Calculated properties

Compound & Space group & System & Functional & Spin-orbit-corrected minimum direct gap from HSE06-based G₀W₀ [eV] & Minimum direct gap minus fundamental gap (G0W0 on HSE06, with spin-orbit coupling) [eV] \\
\hline
monoclinic RbCO$_{2}$N$_{4}$ & C2/c, monoclinic & start: HSE06 & G₀W₀@HSE06 (with r2SCAN's spin-orbit coupling added) & 4.46 & 0.03 \\